Q: What does rev-vdW-DF2 give for the reaction Ti(C2H5)(CH3)Cl2* + H* → Ti(CH3)Cl2* + C2H6* on Al-terminated γ-TiAl(110) (remark: a much lower path may exist)?
A: The breaking Ti-C bond distance at the TS is 2.33 Å, the r(C···H) of the newly forming bond in the transition structure is 1.64 Å, the ν‡ (magnitude of the imaginary frequency, fixed slab) is 585 cm⁻¹, the q$_{Bader}$(ads) at the TS is -1.70 e and the ZPVE correction to the forward barrier height is -0.03 eV.

Q: What does rev-vdW-DF2 give for the reaction Ti(CH3)2Cp2* → Ti(CH3)2(Cp)* + (Cp)* on Si-terminated C54-TiSi2(111) (remark: a much lower path may exist; DFT didn't follow the whole path)?
A: The breaking Ti-C bond distance at the TS is 2.98 Å, the ν‡ (magnitude of the imaginary frequency, fixed slab) is 59 cm⁻¹, the q$_{Bader}$(ads) at the TS is -0.21 e and the ZPVE correction to the forward barrier height is -0.11 eV.

Task: estimate the rev-vdW-DF2 result for the bond scission of adsorbed Ti(C$_{2}$H$_{4}$)Br$_{3}$ that gives TiBr$_{3}$* and C$_{2}$H$_{4}$* on the Al-terminated (110) surface of Al$_{3}$Ti.
Answer: breaking Ti-C bond distance at the TS 3.83 Å, ν‡ (magnitude of the imaginary frequency, fixed slab) 62 cm⁻¹, q$_{Bader}$(ads) at the TS -2.19 e and ZPVE correction to the forward barrier height -0.02 eV

Q: What does rev-vdW-DF2 give for the reaction Ti(CH3)* → Ti* + CH3* on Si-terminated TiSi(210) (axes b < c < a)?
A: The breaking Ti-C bond distance at the TS is 3.54 Å, the ν‡ (magnitude of the imaginary frequency, fixed slab) is 27 cm⁻¹, the q$_{Bader}$(ads) at the TS is 0.24 e and the ZPVE correction to the forward barrier height is -0.03 eV.